DFT results

* ordered Sn$_{0.1875}$Ge$_{0.75}$Si$_{0.0625}$ in R3m, no. 160: PBEsol elastic stiffness c44 35.81 GPa, Poisson's ratio (Voigt–Reuss–Hill average) 0.244, hardness (Vickers, empirical estimate) 5.703 GPa, aggregate compressional wave velocity V$_P$ 4.607 km/s, polycrystalline transverse sound velocity 2.682 km/s, Debye characteristic temperature from elastic data 303.7 K
* W2Pt2AgAu in Imma: PBEsol DOS within ~0.4 eV of E$_F$ 0.418 states/eV per atom
* Pd8Ga6SnGe in R3, +1% biaxial strain in the (0001) plane: WC DOS within ~0.4 eV of E$_F$ 0.221 states/eV per atom
* BiGa$_2$AlN$_4$ in I$\bar{4}$, no. 82: DD-RSH-CAM calculated band gap E$_g$ 1.13 eV
* rutile-type SiO$_2$: vdW-DF2 formation enthalpy -2.68 eV/atom; vs lab value: formation enthalpy -874.4 kJ/mol (stishovite, 298 K)
* Ti6NbAl5 in P2/m: AM05 DOS within ~0.4 eV of E$_F$ 0.852 states/eV per atom
* SrCa2In2As4 in P-1, P-1 order: PBEsol energy per atom referenced to the C2/m atomic arrangement -3.809 meV atom⁻¹
* BeZn$_3$S$_4$ in P$\bar{4}$3m, no. 215: PET-MAD-S 1.6 (machine-learned potential) formation enthalpy -1.07 eV/atom